Within HSE06, substitutional Fe on the Li site in Li8N2Se [I41md] (Wyckoff position 4a (0, 0, 0.42)) is found to have a (+/2+) charge transition level above the VBM of 0.64 eV, a (+/2+) charge transition level below the CBM of 2.36 eV, a (0/+) charge transition level above the VBM of 1.61 eV and a (0/+) charge transition level below the CBM of 1.39 eV.

The (021) facet of BiZr [Cmcm] (terminated by Bi over Zr and Zr) was studied in r²SCAN, where its surface energy per unit area equals 0.96 J m-2.

O vacancy in In6MoO12 [R-3] (site 18f at 0.02 0.18 0.88, in the growth that favours it most) was studied in r2SCAN with HSE06 band edges (remark: further charges may be stable), where its formation energy E_f of the defect with charge +2 for a Fermi level at the top of the valence band equals -5.05 eV.

N on Si's site next to interstitial C in diamond cubic Si [Fd-3m] was studied in r²SCAN, where its E_bind (energy cost of separating the pair) for N_Si^+ + C_i^0 → (N_Si–C_i)^+ equals 3.19 eV, its E_bind (energy cost of separating the pair) for N_Si^0 + C_i^0 → (N_Si–C_i)^0 equals 3.19 eV and its E_bind (energy cost of separating the pair) for N_Si^- + C_i^0 → (N_Si–C_i)^- equals 3.16 eV.

Substitutional Si on the Ga site in hexagonal GaInO3 [P63/mmc] was studied in HSE06, where its (0/+) charge transition level above the VBM equals 3.25 eV and its (0/+) charge transition level below the CBM equals 0.02 eV.

Within HSE06, a substitutionally disordered alloy of Pt0.933Ag0.067S [P42/mmc] is found to have a calculated band gap E_g of 0.39 eV.

Within r2SCAN with HSE06 band edges, an O vacancy in ordered Ga1.5Al0.5O3 [R-3] (Wyckoff position 18f (0.01, 0.7, 0.12), at the chemical potential limit most favorable to the defect) (remark: further charges may be stable) is found to have a formation energy E_f of the defect with charge +2 for a Fermi level at the top of the valence band of -4.29 eV, a formation energy E_f of the defect with charge +1 for a Fermi level at the top of the valence band of -0.91 eV and a formation energy E_f of the defect with charge 0 for a Fermi level at the top of the valence band of 2.34 eV.

Within r²SCAN, a dilute N solute on O's site in Ti6O [P-31c] (remark: with a chemical potential of -6.21 eV for the replaced atom) is found to have an enthalpy of dissolution of the solute from its elemental form of -4.34 eV.

Within r2SCAN with HSE06 band edges, a native F interstitial in potassium hexafluorogermanate [P-3m1] is found to have an E_ZPL (electron capture, initial charge 0) of 4.54 eV, a d_FC (electron capture, initial charge state 0) of 2.26 eV, an emission peak energy for radiative electron capture in charge state 0 of 2.27 eV and an emission FWHM at 300 K for electron capture in charge state 0 of 0.91 eV.

Within r²SCAN, the (001) facet of CuEuOSe [P4/nmm] (terminated by a half-occupied layer of Se over 2 Cu and, on the other side, terminated by a half-occupied layer of Se over Eu) is found to have a surface energy averaged over both terminations of 0.82 J m-2 and an isotropic part of the mean tensile surface stress of -0.7 N/m.

A neutral S vacancy in wurtz-stannite HgCu2SiS4 (2a site (0, 0.71, 0.66), S-rich conditions) was studied in r²SCAN, where its formation enthalpy equals 1.99 eV.

Within r²SCAN, the (110) facet of V4Ba12O19 [C2/m] (terminated by Ba4O over 2 O) is found to have a work function of 2.38 eV.